Computed values

At the optB86b-vdW level, helvine (Be3Mn4Si3O12S) shows a ΔH_f of -2.4 eV atom⁻¹.